Relaxed structures from a DFT study of the reaction O-H* + SiMe(NMe2)3 → O-SiMe(NMe2)2* + HNMe2 (first ligand exchange) on α-cristobalite SiO2(101) with 4.9 single silanols per nm²

They can include metastable forms, forms that only their symmetry keeps from distorting, and reference structures, such as a clean host or a free molecule. Many lattices were held, and may come from another functional. Learned potentials proposed many of the starting structures, and made any amorphous part.

A slab (7 C, 37 H, 3 N, 64 O and 33 Si atoms), relaxed in r2SCAN+rVV10 with the first 40 atoms held:
144
Lattice="12.8567 0 0 -2.0524 12.6918 0 0 0 27.5" pbc="T T F"
H 7.08 2.814 6
H 3.353 5.987 6
H -0.375 9.16 6
H 8.755 12.333 6
H 1.73 0.184 6.474
H 10.859 3.357 6.474
H 7.132 6.53 6.474
H 3.405 9.703 6.474
O 5.86 1.102 7.332
O 2.133 4.275 7.332
O 11.262 7.448 7.332
O 7.535 10.621 7.332
Si 6.589 2.542 7.355
Si 2.862 5.715 7.355
Si -0.866 8.888 7.355
Si 8.264 12.061 7.355
Si 2.254 0.295 7.843
O 9.267 0.518 7.773
Si 11.383 3.467 7.843
O 5.539 3.691 7.773
Si 7.656 6.64 7.843
O 1.812 6.864 7.773
Si 3.929 9.813 7.843
O 10.941 10.037 7.773
O 0 2.816 7.898
O 9.129 5.989 7.898
O 5.402 9.162 7.898
O 1.675 12.335 7.898
Si 5.232 0.017 8.345
O 2.383 1.84 8.29
Si 1.505 3.19 8.345
O 11.512 5.013 8.29
Si 10.634 6.363 8.345
O 7.785 8.186 8.29
Si 6.907 9.536 8.345
O 4.058 11.358 8.29
O 7.806 2.577 8.414
O 4.078 5.75 8.414
O 0.351 8.923 8.414
O 9.481 12.096 8.414
Si 10.774 11.238 8.844
Si 9.107 1.72 8.854
O 10.408 2.676 8.863
Si 5.377 4.891 8.856
O 6.681 5.846 8.866
Si 1.651 8.067 8.859
O 2.956 9.018 8.865
O -0.774 12.187 8.869
O 5.276 0.629 9.836
O 1.531 3.825 9.828
O 10.671 7.004 9.823
O 6.928 10.175 9.825
O 10.501 10.651 10.322
O 8.93 1.154 10.356
O 5.178 4.323 10.358
O 1.457 7.523 10.372
O 0.1 2.131 11.234
O 9.205 5.32 11.205
O 5.475 8.496 11.224
Si 4.617 0.372 11.285
Si 0.875 3.554 11.272
Si 9.99 6.737 11.253
Si 6.258 9.918 11.265
O 1.763 11.658 11.257
O 3.599 1.592 11.586
O -0.153 4.752 11.622
O 8.961 7.933 11.589
O 5.245 11.122 11.614
Si 11.03 10.829 11.835
Si 9.398 1.364 11.895
Si 5.646 4.52 11.898
Si 1.911 7.723 11.917
O -0.358 10.18 11.958
O 7.13 3.929 12.13
O 10.872 0.756 12.15
O 3.389 7.124 12.158
O -1.682 12.386 12.241
O 9.512 2.93 12.282
O 5.747 6.085 12.291
O 5.762 0.385 12.426
Si 12.429 1.093 12.371
O 2.034 3.563 12.402
Si 8.676 4.306 12.363
O 11.143 6.747 12.391
Si 4.942 7.481 12.378
O 1.992 9.272 12.363
O 7.421 9.918 12.392
Si 1.14 10.653 12.37
Si 3.357 2.691 12.75
Si 8.736 9.049 12.742
O 8.343 0.585 12.831
O 4.611 3.711 12.846
Si -0.391 5.887 12.754
O 0.872 6.891 12.845
O 10.008 10.048 12.825
Si 5.052 12.237 12.784
O -0.163 1.759 13.838
O 8.897 5.038 13.809
O 5.18 8.196 13.827
O 1.194 11.436 13.778
H 0.763 1.749 14.129
O 3.017 1.924 14.149
H 3.317 1.003 14.211
H 9.796 4.978 14.164
O -0.742 5.181 14.182
H 8.678 7.378 14.229
H 6.093 8.195 14.15
O 8.42 8.307 14.16
H 4.882 10.558 14.238
O 4.907 11.522 14.229
H -0.384 4.299 14.336
H -0.892 9.19 14.325
H 0.754 11.011 14.597
H -1.532 11.618 14.807
H 2.585 8.094 15.267
H 3.011 9.81 15.321
C -0.615 9.129 15.383
H 0.172 8.38 15.49
C -1.2 11.44 15.835
H 11.352 8.783 15.928
C 2.937 8.904 15.927
N -0.141 10.428 15.868
H 2.66 11.97 16.036
H -0.831 12.385 16.241
H 3.947 8.63 16.26
H 10.779 11.138 16.421
H 3.454 0.231 16.832
C 2.037 12.038 16.932
N 2.048 9.111 17.054
Si 1.039 10.489 17.177
H 1.415 7.095 17.257
C 1.86 7.914 17.845
H 2.71 12.215 17.775
H -1.525 9.58 17.966
H 2.821 7.551 18.235
H 1.205 8.117 18.695
N 0.21 10.522 18.68
C -1.051 9.85 18.91
H -0.928 8.925 19.498
H 11.111 10.498 19.463
H 1.83 11.371 19.716
C 0.891 10.852 19.915
H 1.126 9.953 20.508
H 0.27 11.505 20.543

A slab (7 C, 37 H, 3 N, 64 O and 33 Si atoms), relaxed in r2SCAN+rVV10 with the first 40 atoms held:
144
Lattice="12.8567 0 0 -2.0524 12.6918 0 0 0 27.5" pbc="T T F"
H 7.08 2.814 6
H 3.353 5.987 6
H -0.375 9.16 6
H 8.755 12.333 6
H 1.73 0.184 6.474
H 10.859 3.357 6.474
H 7.132 6.53 6.474
H 3.405 9.703 6.474
O 5.86 1.102 7.332
O 2.133 4.275 7.332
O 11.262 7.448 7.332
O 7.535 10.621 7.332
Si 6.589 2.542 7.355
Si 2.862 5.715 7.355
Si -0.866 8.888 7.355
Si 8.264 12.061 7.355
Si 2.254 0.295 7.843
O 9.267 0.518 7.773
Si 11.383 3.467 7.843
O 5.539 3.691 7.773
Si 7.656 6.64 7.843
O 1.812 6.864 7.773
Si 3.929 9.813 7.843
O 10.941 10.037 7.773
O 0 2.816 7.898
O 9.129 5.989 7.898
O 5.402 9.162 7.898
O 1.675 12.335 7.898
Si 5.232 0.017 8.345
O 2.383 1.84 8.29
Si 1.505 3.19 8.345
O 11.512 5.013 8.29
Si 10.634 6.363 8.345
O 7.785 8.186 8.29
Si 6.907 9.536 8.345
O 4.058 11.358 8.29
O 7.806 2.577 8.414
O 4.078 5.75 8.414
O 0.351 8.923 8.414
O 9.481 12.096 8.414
Si 10.775 11.238 8.85
Si 9.107 1.72 8.854
O 10.409 2.677 8.863
Si 5.378 4.892 8.856
O 6.681 5.847 8.865
Si 1.65 8.067 8.853
O 2.956 9.018 8.867
O -0.773 12.187 8.867
O 5.275 0.629 9.836
O 1.529 3.833 9.824
O 10.671 7.007 9.822
O 6.922 10.17 9.828
O 10.52 10.664 10.337
O 8.933 1.155 10.358
O 5.182 4.332 10.362
O 1.445 7.502 10.354
O 0.115 2.127 11.232
O 9.198 5.333 11.205
Si 4.618 0.386 11.287
Si 0.871 3.56 11.265
Si 9.988 6.747 11.252
O 5.474 8.509 11.255
Si 6.263 9.927 11.276
O 1.753 11.679 11.275
O 3.608 1.616 11.581
O -0.168 4.75 11.611
O 8.965 7.947 11.588
O 5.252 11.137 11.619
Si 9.408 1.374 11.893
Si 5.653 4.533 11.901
Si 1.911 7.703 11.891
Si 11.046 10.836 11.857
O -0.341 10.191 11.982
O 10.881 0.766 12.149
O 7.132 3.933 12.135
O 3.386 7.094 12.123
O 9.52 2.942 12.273
O 5.757 6.097 12.3
O 2.01 9.256 12.321
O -1.673 12.393 12.269
O 5.768 0.399 12.424
Si 12.438 1.1 12.378
O 2.036 3.593 12.387
Si 8.678 4.314 12.362
O 11.14 6.749 12.39
Si 4.926 7.479 12.387
O 7.434 9.932 12.394
Si 1.166 10.643 12.379
Si 3.354 2.719 12.737
Si -0.397 5.883 12.746
Si 8.745 9.057 12.749
O 8.352 0.604 12.837
O 4.613 3.73 12.85
O 0.87 6.885 12.831
O 10.023 10.048 12.839
Si 5.062 12.256 12.785
O -0.163 1.791 13.836
O 8.902 5.041 13.81
O 1.281 11.368 13.814
O 5.092 8.179 13.852
H 0.759 1.775 14.137
O 2.991 1.954 14.131
H 3.34 1.055 14.227
H 9.804 4.987 14.161
O -0.738 5.173 14.174
H 8.667 7.378 14.224
H 5.996 8.234 14.194
O 8.427 8.312 14.163
H 4.665 10.627 14.246
O 4.946 11.55 14.238
H -0.4 4.279 14.311
H -0.409 8.919 14.374
H 1.111 10.805 14.65
H 1.937 8.401 14.827
C -0.502 9.2 15.43
H -1.311 9.929 15.509
H 5.092 0.26 15.658
C 1.85 8.794 15.844
N 0.759 9.77 15.914
H -0.652 12.448 15.918
H -0.794 8.294 15.978
H 2.797 9.27 16.104
H 3.555 0.828 16.362
H 1.692 7.941 16.519
C 4.518 0.37 16.59
H 4.266 11.109 16.974
C -0.604 12.09 16.952
H 5.066 1.072 17.234
H -1.559 11.606 17.175
Si 0.814 10.917 17.252
N 2.282 11.793 17.27
H 1.528 0.27 17.608
C 3.531 11.256 17.778
H -0.125 8.317 17.956
H 3.361 10.3 18.277
H 3.982 11.945 18.508
N 0.77 10.05 18.735
C 0.1 8.781 18.917
H 0.732 8.083 19.485
H -0.848 8.888 19.469
H 1.571 11.654 19.819
C 1.087 10.692 19.996
H 1.772 10.07 20.59
H 0.187 10.867 20.605

A slab (7 C, 37 H, 3 N, 64 O and 33 Si atoms), relaxed in r2SCAN+rVV10 with the first 40 atoms held:
144
Lattice="12.8567 0 0 -2.0524 12.6918 0 0 0 27.5" pbc="T T F"
H 7.08 2.814 6
H 3.353 5.987 6
H -0.375 9.16 6
H 8.755 12.333 6
H 1.73 0.184 6.474
H 10.859 3.357 6.474
H 7.132 6.53 6.474
H 3.405 9.703 6.474
O 5.86 1.102 7.332
O 2.133 4.275 7.332
O 11.262 7.448 7.332
O 7.535 10.621 7.332
Si 6.589 2.542 7.355
Si 2.862 5.715 7.355
Si -0.866 8.888 7.355
Si 8.264 12.061 7.355
Si 2.254 0.294 7.843
O 9.266 0.518 7.774
Si 11.383 3.467 7.843
O 5.539 3.691 7.774
Si 7.656 6.64 7.843
O 1.812 6.864 7.774
Si 3.929 9.813 7.843
O 10.942 10.037 7.774
O 0 2.816 7.898
O 9.129 5.989 7.898
O 5.402 9.162 7.898
O 1.675 12.335 7.898
Si 5.232 0.017 8.345
O 2.383 1.84 8.29
Si 1.505 3.19 8.345
O 11.512 5.013 8.29
Si 10.634 6.363 8.345
O 7.785 8.186 8.29
Si 6.907 9.536 8.345
O 4.058 11.358 8.29
O 7.806 2.577 8.414
O 4.078 5.75 8.414
O 0.351 8.923 8.414
O 9.48 12.096 8.414
Si 10.775 11.238 8.85
Si 9.107 1.72 8.853
O 10.409 2.676 8.865
Si 5.377 4.892 8.857
O 6.681 5.847 8.866
Si 1.651 8.068 8.858
O 2.957 9.018 8.867
O -0.773 12.188 8.869
O 5.278 0.631 9.835
O 1.543 3.828 9.825
O 10.667 7.002 9.825
O 6.926 10.17 9.828
O 10.515 10.669 10.339
O 8.925 1.155 10.355
O 5.179 4.331 10.362
O 1.447 7.524 10.369
O 0.09 2.131 11.21
O 9.178 5.333 11.208
O 5.471 8.499 11.243
O 1.744 11.66 11.236
Si 4.607 0.371 11.277
Si 0.871 3.553 11.26
Si 9.982 6.74 11.255
Si 6.255 9.92 11.268
O 3.592 1.595 11.576
O -0.156 4.754 11.593
O 8.97 7.95 11.592
O 5.242 11.127 11.61
Si 9.387 1.372 11.893
Si 5.635 4.525 11.907
Si 1.897 7.723 11.914
Si 11.029 10.848 11.862
O -0.363 10.199 12.005
O 10.861 0.766 12.152
O 7.116 3.934 12.153
O 3.375 7.123 12.154
O 9.502 2.94 12.277
O 5.731 6.088 12.31
O -1.69 12.407 12.271
O 5.75 0.38 12.422
Si 12.417 1.114 12.365
O 2.02 3.557 12.399
Si 8.664 4.315 12.368
O 11.133 6.727 12.393
Si 4.924 7.484 12.39
O 1.982 9.271 12.363
O 7.417 9.928 12.395
Si 1.148 10.666 12.377
Si 3.345 2.687 12.745
Si -0.396 5.87 12.743
Si 8.733 9.06 12.749
O 8.33 0.596 12.829
O 4.595 3.713 12.847
O 0.86 6.885 12.842
O 10 10.065 12.843
Si 5.044 12.241 12.78
O -0.184 1.829 13.814
O 8.899 5.04 13.816
O 5.135 8.198 13.846
O 1.253 11.457 13.773
H 0.732 1.79 14.131
O 3.011 1.908 14.138
H 3.287 0.977 14.175
H -0.436 4.199 14.228
H 9.806 4.992 14.153
O -0.719 5.121 14.157
H 8.67 7.384 14.225
H 6.046 8.204 14.176
O 8.403 8.311 14.16
H 4.866 10.557 14.217
O 4.911 11.521 14.224
H -0.998 8.855 14.4
H 1.124 10.939 14.669
H 1.709 8.402 15.182
H 10.443 11.879 15.211
H -0.652 12.036 15.181
H -0.405 7.472 15.328
H 2.996 9.607 15.269
C -0.994 8.389 15.391
H 10.828 8.111 15.617
C 2.143 9.185 15.807
C -1.522 12.024 15.841
N 1.153 10.242 16.073
H 0.44 0.324 16.307
H 2.602 11.753 16.302
H 2.513 8.73 16.737
Si -0.403 9.611 16.66
N -1.405 10.99 16.853
C 1.774 11.312 16.869
H 9.355 10.751 17.079
H 1.04 12.089 17.089
H -0.581 6.881 17.486
C 10.26 10.925 17.682
H 2.176 10.931 17.818
N -0.279 8.841 18.185
H 10.117 11.87 18.224
C -0.328 7.41 18.405
H 10.343 10.119 18.412
H 0.636 7.021 18.766
H -1.087 7.156 19.16
H -0.018 10.658 19.204
C 0.003 9.584 19.399
H 0.988 9.326 19.814
H -0.747 9.367 20.175

A slab (16 H, 64 O and 32 Si atoms), relaxed in r2SCAN+rVV10 with the first 40 atoms held:
112
Lattice="12.8567 0 0 -2.0524 12.6918 0 0 0 27.5" pbc="T T F"
H 7.08 2.814 6
H 3.353 5.987 6
H -0.375 9.16 6
H 8.755 12.333 6
H 1.73 0.184 6.474
H 10.859 3.357 6.474
H 7.132 6.53 6.474
H 3.405 9.703 6.474
O 5.86 1.102 7.332
O 2.133 4.275 7.332
O 11.262 7.448 7.332
O 7.535 10.621 7.332
Si 6.589 2.542 7.355
Si 2.862 5.715 7.355
Si -0.866 8.888 7.355
Si 8.264 12.061 7.355
Si 2.254 0.294 7.843
O 9.266 0.518 7.774
Si 11.383 3.467 7.843
O 5.539 3.691 7.774
Si 7.656 6.64 7.843
O 1.812 6.864 7.774
Si 3.929 9.813 7.843
O 10.942 10.037 7.774
O 0 2.816 7.898
O 9.129 5.989 7.898
O 5.402 9.162 7.898
O 1.675 12.335 7.898
Si 5.232 0.017 8.345
O 2.383 1.84 8.29
Si 1.505 3.19 8.345
O 11.512 5.013 8.29
Si 10.634 6.363 8.345
O 7.785 8.186 8.29
Si 6.907 9.536 8.345
O 4.058 11.358 8.29
O 7.806 2.577 8.414
O 4.078 5.75 8.414
O 0.351 8.923 8.414
O 9.48 12.096 8.414
Si 9.107 1.72 8.854
O 10.409 2.676 8.865
Si 5.378 4.893 8.855
O 6.681 5.848 8.866
Si 1.651 8.067 8.856
O 2.955 9.021 8.868
Si 10.775 11.238 8.85
O -0.772 12.187 8.869
O 5.261 0.622 9.841
O 1.537 3.829 9.825
O 10.67 7.008 9.821
O 6.927 10.178 9.823
O 10.525 10.663 10.338
O 8.927 1.152 10.354
O 5.185 4.328 10.358
O 1.449 7.514 10.363
O 0.118 2.121 11.228
O 9.204 5.328 11.207
O 5.468 8.511 11.231
Si 4.616 0.389 11.3
Si 0.873 3.555 11.265
Si 9.99 6.744 11.254
Si 6.258 9.928 11.266
O 1.741 11.681 11.296
O 3.607 1.612 11.614
O -0.166 4.745 11.602
O 8.966 7.943 11.59
O 5.245 11.135 11.61
Si 9.404 1.367 11.889
Si 5.662 4.537 11.894
Si 1.914 7.692 11.906
Si 11.031 10.834 11.864
O -0.356 10.183 12.009
O 10.878 0.756 12.132
O 7.137 3.932 12.131
O 3.395 7.099 12.13
O 9.522 2.933 12.271
O 5.771 6.102 12.281
O -1.675 12.39 12.276
O 5.768 0.392 12.432
Si 12.432 1.099 12.373
O 2.032 3.589 12.394
Si 8.685 4.308 12.364
O 11.147 6.748 12.386
Si 4.94 7.483 12.376
O 2.002 9.246 12.353
O 7.423 9.931 12.388
Si 1.155 10.622 12.368
Si -0.398 5.872 12.744
Si 8.731 9.053 12.748
O 8.351 0.593 12.831
Si 3.359 2.735 12.755
O 4.618 3.747 12.845
O 0.875 6.868 12.837
O 10.008 10.046 12.841
Si 5.061 12.244 12.786
O -0.183 1.797 13.829
O 8.908 5.029 13.813
O 5.136 8.19 13.833
O 1.277 11.378 13.81
H 0.728 1.763 14.157
O 3.013 2.012 14.174
H 9.808 4.97 14.168
O -0.752 5.151 14.162
H 6.04 8.197 14.179
O 8.387 8.311 14.156
H 4.829 10.571 14.242
O 4.924 11.531 14.229
H 3.431 1.158 14.337
H -0.408 4.26 14.302
H 8.678 7.395 14.252
H 1.192 10.848 14.606

A slab (5 C, 30 H, 2 N, 64 O and 33 Si atoms), relaxed in r2SCAN+rVV10 with the first 40 atoms held:
134
Lattice="12.8567 0 0 -2.0524 12.6918 0 0 0 27.5" pbc="T T F"
H 7.08 2.814 6
H 3.353 5.987 6
H -0.375 9.16 6
H 8.755 12.333 6
H 1.73 0.184 6.474
H 10.859 3.357 6.474
H 7.132 6.53 6.474
H 3.405 9.703 6.474
O 5.86 1.102 7.332
O 2.133 4.275 7.332
O 11.262 7.448 7.332
O 7.535 10.621 7.332
Si 6.589 2.542 7.355
Si 2.862 5.715 7.355
Si -0.866 8.888 7.355
Si 8.264 12.061 7.355
Si 2.254 0.295 7.843
O 9.267 0.518 7.773
Si 11.383 3.467 7.843
O 5.539 3.691 7.773
Si 7.656 6.64 7.843
O 1.812 6.864 7.773
Si 3.929 9.813 7.843
O 10.941 10.037 7.773
O 0 2.816 7.898
O 9.129 5.989 7.898
O 5.402 9.162 7.898
O 1.675 12.335 7.898
Si 5.232 0.017 8.345
O 2.383 1.84 8.29
Si 1.505 3.19 8.345
O 11.512 5.013 8.29
Si 10.634 6.363 8.345
O 7.785 8.186 8.29
Si 6.907 9.536 8.345
O 4.058 11.358 8.29
O 7.806 2.577 8.414
O 4.078 5.75 8.414
O 0.351 8.923 8.414
O 9.481 12.096 8.414
Si 9.106 1.721 8.851
O 10.408 2.676 8.864
Si 5.377 4.889 8.854
O 6.679 5.847 8.866
Si 1.651 8.069 8.861
O 2.958 9.018 8.865
Si 10.776 11.238 8.85
O -0.774 12.19 8.867
O 5.281 0.656 9.821
O 1.533 3.828 9.826
O 10.664 7.006 9.822
O 6.91 10.158 9.835
O 5.179 4.287 10.342
O 10.532 10.672 10.342
O 8.924 1.151 10.352
O 1.458 7.544 10.382
Si 4.588 0.384 11.246
O 0.063 2.164 11.23
O 9.16 5.361 11.213
O 1.762 11.653 11.189
Si 0.863 3.574 11.266
Si 9.972 6.763 11.252
O 5.466 8.527 11.312
Si 6.255 9.942 11.292
O 3.548 1.587 11.541
O -0.144 4.793 11.6
O 8.967 7.982 11.581
O 5.258 11.171 11.614
Si 9.391 1.387 11.884
Si 5.636 4.496 11.883
Si 1.908 7.741 11.93
Si 11.045 10.867 11.865
O -0.338 10.242 12.019
O 7.12 3.912 12.141
O 10.854 0.764 12.156
O 9.52 2.957 12.246
O 5.73 6.064 12.239
O 3.375 7.119 12.176
O -1.683 12.432 12.258
O 5.727 0.421 12.395
Si 12.407 1.126 12.374
O 2.017 3.563 12.402
Si 8.661 4.32 12.36
O 11.122 6.755 12.391
Si 4.932 7.457 12.415
O 2.01 9.294 12.378
O 7.433 9.967 12.404
Si 1.178 10.685 12.364
Si 3.335 2.674 12.725
Si -0.402 5.909 12.746
Si 8.746 9.088 12.746
O 8.322 0.636 12.833
O 4.599 3.682 12.829
O 10.019 10.083 12.844
Si 5.025 12.293 12.759
O 0.848 6.928 12.853
O 1.269 11.517 13.748
O -0.204 1.817 13.834
O 8.892 5.022 13.818
O 5.152 8.043 13.912
H 3.168 0.903 14.058
O 3.03 1.866 14.111
H 9.803 4.987 14.147
H 0.709 1.781 14.155
O -0.751 5.169 14.158
H 8.697 7.415 14.236
H 6.06 8.237 14.185
O 8.422 8.338 14.157
O 4.839 11.563 14.176
H -0.414 4.272 14.278
H 1.931 11.285 14.492
H 3.516 9.134 15.155
H 6.964 10.807 15.192
H 5.339 1.319 15.495
H 1.78 9.136 15.53
Si 4.324 11.753 15.717
H 7.078 1.39 15.791
C 2.762 9.504 15.852
N 2.757 10.975 15.868
C 6.156 0.868 16.068
C 6.834 10.624 16.259
H 7.06 9.566 16.448
H 0.761 11.137 16.508
N 5.48 10.944 16.669
H 2.974 9.091 16.846
H 7.578 11.224 16.804
C 1.754 11.493 16.802
H 1.74 12.584 16.781
H 5.975 1.067 17.128
H 1.936 11.164 17.835
C 5.234 10.711 18.076
H 5.393 9.654 18.336
H 4.203 10.965 18.338
H 5.898 11.313 18.715

A slab (5 C, 30 H, 2 N, 64 O and 33 Si atoms), relaxed in r2SCAN+rVV10 with the first 40 atoms held:
134
Lattice="12.8567 0 0 -2.0524 12.6918 0 0 0 27.5" pbc="T T F"
H 7.08 2.814 6
H 3.353 5.987 6
H -0.375 9.16 6
H 8.755 12.333 6
H 1.73 0.184 6.474
H 10.859 3.357 6.474
H 7.132 6.53 6.474
H 3.405 9.703 6.474
O 5.86 1.102 7.332
O 2.133 4.275 7.332
O 11.262 7.448 7.332
O 7.535 10.621 7.332
Si 6.589 2.542 7.355
Si 2.862 5.715 7.355
Si -0.866 8.888 7.355
Si 8.264 12.061 7.355
Si 2.254 0.295 7.843
O 9.267 0.518 7.773
Si 11.383 3.467 7.843
O 5.539 3.691 7.773
Si 7.656 6.64 7.843
O 1.812 6.864 7.773
Si 3.929 9.813 7.843
O 10.941 10.037 7.773
O 0 2.816 7.898
O 9.129 5.989 7.898
O 5.402 9.162 7.898
O 1.675 12.335 7.898
Si 5.232 0.017 8.345
O 2.383 1.84 8.29
Si 1.505 3.19 8.345
O 11.512 5.013 8.29
Si 10.634 6.363 8.345
O 7.785 8.186 8.29
Si 6.907 9.536 8.345
O 4.058 11.358 8.29
O 7.806 2.577 8.414
O 4.078 5.75 8.414
O 0.351 8.923 8.414
O 9.481 12.096 8.414
Si 10.776 11.238 8.847
Si 9.11 1.721 8.853
O 10.409 2.68 8.864
Si 5.376 4.891 8.86
O 6.681 5.845 8.866
Si 1.651 8.065 8.854
O 2.954 9.02 8.867
O -0.773 12.188 8.868
O 5.23 0.626 9.848
O 1.519 3.86 9.805
O 10.67 7.009 9.821
O 6.947 10.166 9.825
O 10.523 10.657 10.331
O 8.953 1.154 10.357
O 5.18 4.327 10.365
O 1.456 7.493 10.355
O 0.142 2.141 11.227
O 9.196 5.334 11.204
O 5.464 8.5 11.223
Si 4.602 0.389 11.321
Si 0.878 3.588 11.253
Si 9.985 6.748 11.251
Si 6.26 9.913 11.255
O 1.735 11.676 11.301
O -0.181 4.759 11.605
O 8.958 7.948 11.58
O 5.255 11.133 11.568
O 3.6 1.599 11.697
Si 9.425 1.376 11.893
Si 5.651 4.524 11.906
Si 1.915 7.692 11.896
Si 11.029 10.839 11.854
O -0.366 10.177 12.018
O 7.134 3.928 12.134
O 3.392 7.097 12.146
O 10.904 0.789 12.167
O 9.521 2.943 12.275
O 2.062 3.657 12.34
O 5.765 6.093 12.291
O 2.013 9.252 12.303
O -1.668 12.396 12.253
O 5.78 0.368 12.433
Si 12.467 1.12 12.376
Si 8.678 4.315 12.362
O 11.134 6.758 12.392
Si 4.939 7.476 12.373
O 7.406 9.917 12.397
Si 1.149 10.614 12.372
Si -0.403 5.889 12.745
Si 8.728 9.054 12.742
O 8.368 0.586 12.819
Si 3.329 2.754 12.81
O 0.868 6.885 12.834
O 9.992 10.062 12.829
Si 5.084 12.231 12.752
O 4.627 3.731 12.875
O -0.098 1.798 13.832
O 8.904 5.04 13.81
O 5.157 8.197 13.826
O 1.262 11.279 13.832
H 0.849 1.904 14.055
O 2.837 2.16 14.221
H 9.81 4.991 14.152
O -0.752 5.179 14.172
H 8.688 7.384 14.229
H 6.066 8.183 14.161
O 8.41 8.307 14.155
H 4.948 10.513 14.173
O 4.981 11.478 14.184
H -0.383 4.301 14.325
H 2.872 9.587 14.741
H 3.137 1.341 14.762
H -1.521 10.464 14.999
H -1.553 12.231 15.029
H 3.286 12.473 15.32
Si 0.729 11.345 15.378
C -1.115 11.347 15.501
H 2.42 8.208 15.746
C 2.595 9.293 15.752
N 3.363 0.228 15.924
C 4.816 0.29 16.131
H 5.144 1.335 16.151
N 1.404 10.001 16.184
H 3.452 9.489 16.415
H -1.467 11.32 16.535
H 1.578 0.882 16.847
C 2.653 0.863 17.038
H 2.994 1.898 17.142
H 3.059 12.509 17.079
H 0.744 8.533 17.544
C 0.972 9.608 17.511
H 0.068 10.146 17.806
H 2.833 0.35 17.995
H 1.745 9.806 18.269

A slab (5 C, 30 H, 2 N, 64 O and 33 Si atoms), relaxed in r2SCAN+rVV10 with the first 40 atoms held:
134
Lattice="12.8567 0 0 -2.0524 12.6918 0 0 0 27.5" pbc="T T F"
H 7.08 2.814 6
H 3.353 5.987 6
H -0.375 9.16 6
H 8.755 12.333 6
H 1.73 0.184 6.474
H 10.859 3.357 6.474
H 7.132 6.53 6.474
H 3.405 9.703 6.474
O 5.86 1.102 7.332
O 2.133 4.275 7.332
O 11.262 7.448 7.332
O 7.535 10.621 7.332
Si 6.589 2.542 7.355
Si 2.862 5.715 7.355
Si -0.866 8.888 7.355
Si 8.264 12.061 7.355
Si 2.254 0.295 7.843
O 9.267 0.518 7.773
Si 11.383 3.467 7.843
O 5.539 3.691 7.773
Si 7.656 6.64 7.843
O 1.812 6.864 7.773
Si 3.929 9.813 7.843
O 10.941 10.037 7.773
O 0 2.816 7.898
O 9.129 5.989 7.898
O 5.402 9.162 7.898
O 1.675 12.335 7.898
Si 5.232 0.017 8.345
O 2.383 1.84 8.29
Si 1.505 3.19 8.345
O 11.512 5.013 8.29
Si 10.634 6.363 8.345
O 7.785 8.186 8.29
Si 6.907 9.536 8.345
O 4.058 11.358 8.29
O 7.806 2.577 8.414
O 4.078 5.75 8.414
O 0.351 8.923 8.414
O 9.481 12.096 8.414
Si 9.107 1.721 8.849
O 10.408 2.678 8.864
Si 5.377 4.888 8.854
O 6.678 5.846 8.867
Si 1.652 8.069 8.863
O 2.959 9.018 8.864
Si 10.777 11.238 8.851
O -0.774 12.19 8.867
O 5.281 0.655 9.821
O 1.53 3.831 9.825
O 10.659 7.005 9.823
O 6.909 10.161 9.833
O 8.926 1.152 10.349
O 5.179 4.277 10.339
O 10.535 10.674 10.345
O 1.466 7.555 10.389
Si 4.585 0.387 11.246
O 0.055 2.174 11.233
O 9.147 5.372 11.22
O 1.759 11.657 11.197
Si 0.857 3.583 11.264
Si 9.966 6.771 11.255
O 5.461 8.532 11.307
Si 6.25 9.948 11.288
O 3.546 1.593 11.533
O -0.146 4.805 11.596
O 8.966 7.993 11.584
O 5.253 11.176 11.609
Si 9.391 1.394 11.88
Si 5.631 4.49 11.881
Si 1.905 7.758 11.941
Si 11.043 10.876 11.87
O -0.342 10.253 12.036
O 7.115 3.911 12.149
O 10.851 0.77 12.159
O 9.52 2.966 12.237
O 5.719 6.061 12.219
O 3.372 7.141 12.205
O -1.687 12.442 12.258
O 5.726 0.427 12.394
Si 12.403 1.135 12.377
O 2.014 3.573 12.397
Si 8.656 4.324 12.363
O 11.115 6.761 12.394
Si 4.937 7.459 12.413
O 2.001 9.309 12.396
O 7.427 9.977 12.399
Si 1.172 10.704 12.384
Si 3.326 2.675 12.718
Si -0.405 5.917 12.746
Si 8.739 9.102 12.745
O 8.317 0.649 12.827
O 4.594 3.679 12.83
O 10.014 10.093 12.848
Si 5.027 12.299 12.753
O 0.842 6.94 12.855
O -0.21 1.824 13.839
O 8.889 5.013 13.826
O 1.254 11.548 13.759
O 5.206 8.032 13.908
H 3.126 0.892 14.033
O 3.01 1.859 14.097
H 9.803 4.985 14.147
H 6.13 8.202 14.144
H 0.704 1.788 14.158
O -0.751 5.173 14.157
O 8.397 8.356 14.156
O 4.85 11.577 14.177
H -0.413 4.276 14.273
H 8.706 7.448 14.259
H 1.934 11.37 14.52
H 3.516 9.303 14.909
H 5.237 1.38 15.229
H 6.956 1.633 15.515
H 1.846 9.237 15.501
C 2.853 9.614 15.717
Si 4.342 11.951 15.696
N 2.812 11.081 15.815
C 6.079 1.074 15.856
H 5.473 9.437 16.132
H 7.082 10.172 16.153
H 3.193 9.154 16.654
C 6.122 10.115 16.688
H 0.937 11.069 16.76
N 5.506 11.429 16.831
H 5.862 1.389 16.88
C 1.935 11.493 16.916
H 1.839 12.58 16.941
H 7.334 12.501 17.014
C 6.377 12.352 17.54
H 7.955 0.634 17.662
H 6.31 9.671 17.674
H 2.307 11.148 17.89
H 6.607 11.963 18.539
